Simulation summary

Na3AuH4O4 (Cm) by DFT (PBEsol) => ⟨d_NN⟩ (Au site, 8-fold coordination) 2.456 Å
CoAuSi2As2 (R3m) by DFT (PBEsol) (remark: doubtful) => ⟨d_NN⟩ (Au site, 8-fold coordination) 2.670 Å